DFT results

compound & symmetry & method & remark & highest zone-center phonon frequency [cm⁻¹] \\
\hline
orthorhombic Ga$_3$AlN$_2$As$_2$ & Cmm2 & DFT (PBEsol) & without LO-TO splitting & 533 \\